Calculations on RbGeH3 (space group R3m) with r²SCAN+rVV10 yield an E_f of -0.2 eV atom⁻¹.
Calculations on Sb2Te3 (space group C2/m) with r2SCAN meta-GGA yield an electron band mass of 0.15 m₀.
With r²SCAN+D4, we obtain for CdGa2Ge2Te2Br2 (space group P-3m1) a calculated density of 5.26 g/cm3 and an energy above the lowest-energy combination of other phases of 3 meV atom⁻¹.
Calculations on B4Hg6O9 (space group R3) with r2SCAN meta-GGA yield a calculated minimum direct band gap of 3.24 eV.
Calculations on Hg2InNaO4 (space group C2/m) (gap: HSE06, wavelength: 589, thickness: 500) with r²SCAN with independent particles and HSE06's gap, where absorption reaches 1 per μm (remark: by direct transitions alone, 0.50 eV above the indirect gap) yield a photon energy at α = 1 × 10⁴ cm⁻¹ of 3.16 eV.
Calculations on BiTl (space group Pm-3m) with r²SCAN+rVV10 yield an atomic volume of 30 Å^3/atom.
With vdW-DF3-opt2, we obtain for AlGeTe (space group R-3m) an E_f of -0.3 eV atom⁻¹.
Calculations on AsSiZr (space group P4/nmm) with r2SCAN meta-GGA yield an electron-phonon resistivity at 300 K of 20 uOhm cm.
Calculations on Ba3SrN2F2 (space group Cm) with r2SCAN meta-GGA yield a maximum electromechanical coupling coefficient k_t² of 12.0 %, a highest longitudinal piezoelectric charge constant of 53.2 pC/N, a maximum longitudinal piezoelectric stress coefficient of 1.93 C m⁻², a maximum effective transverse piezoelectric coefficient e31,f of 2.03 C m⁻², a g33,max of 120.6 mV m/N and a maximum piezoelectric energy-harvesting FOM (e31,f)²/(ε_0ε_r) of 9.6 GPa.
Calculations on C15 Bi2Rb with DFT (PBEsol) yield an electron-phonon resistivity at 300 K of 32 uOhm cm.
With r²SCAN+rVV10, we obtain for AcF7PbSn (space group R3m) a calculated minimum direct band gap of 4.21 eV.
Calculations on MgH2 (space group R3) with HSE06 hybrid DFT yield a calculated minimum direct band gap of 5.28 eV.
Calculations on CuHg4Se5 (space group I-4m2) with r²SCAN+rVV10, from the optical spectrum yield a plasma frequency of the conduction electrons of 1.69 eV.
Calculations on NTa (space group P-62m) with r2SCAN meta-GGA yield a calculated density of 14.25 g/cm3, an energy above the lowest-energy combination of other phases of -108 meV atom⁻¹, a cohesive energy of 7.73 eV atom⁻¹ and a DOS at EF of 0.082 per eV per atom. Experiment gives it a density of 14.1 g/cm³ (hexagonal, directly measured, not X-ray density) and a cohesive energy of 7.8 eV per atom (hexagonal, atomization enthalpy at 298 K, thermochemical cycle).
Calculations on Bi2Br4HgSe2 (space group C2/m) with r2SCAN meta-GGA (remark: without LO-TO splitting) yield an ω_max(Γ) of 226 1/cm.
With r2SCAN meta-GGA, we obtain for AlC2Zr3 MAX phase (space group P6_3/mmc) a solar absorptance αs (flat surface) of 50 %, a −ε1/ε2 at 633 nm of 0.00, a reflectivity R(λ = 633 nm) of 45 %, a ΔR between polarizations at 633 nm of 12 points and an Ep,mid/Ep,max of the three principal plasma energies of 1.